Computed values

Crystal	Symmetry	Case	Theory	Result
hexagonal SrPd3Au2	P6/mmm, hexagonal	-	PET-OMat-S (machine-learned potential)	C44 41.47 GPa; Poisson's ratio ν_H in the Hill approximation 0.316; polycrystalline P-wave velocity 3.755 km/s; S-wave velocity of the polycrystalline material 1.946 km/s; Debye temperature Θ_D from the average sound velocity 238.3 K
tetragonal CaGe2S3	I4/mmm, tetragonal	-	DFT (LDA)	hole effective mass (harmonic mean over directions) 0.072 m₀
Ti3TaTl2C2	P3m1	at 1.5 GPa	DFT-PBEsol	theoretical band gap E_g 0.00 eV
tetragonal Ba4CaO5	I4/m, tetragonal	-	DFT-PBEsol	formation enthalpy -2.68 eV per atom